Q: What does rVV10 give for the neutral S vacancy (V_S) (site 2 of 2) in nickel phosphorus trisulfide (C2/m) (30-atom cell, μi = μi(pure element))?
A: The defect formation energy is 1.22 eV.

Q: What does DFT-PBE give for the CsCl-type NiMn (110) surface (4.1 Å thin film)?
A: The density of states within about 0.2 eV of the Fermi level is 0.664 states/eV per atom, the spin polarisation near the Fermi level is -19.80 % and the largest spin moment on one atom is 3.523 μB.